Simulation summary

PbₓMg₁₋ₓS (x = 0.636) (space group Fm-3m), disordered solid solution | r2SCAN+rVV10 | energy of formation: -0.97 eV/atom
Ca(VₓRh₁₋ₓ)₂O₄ (x = 0.75) (space group P2₁/c), disordered solid solution | r2SCAN+U | energy of formation: -2.54 eV/atom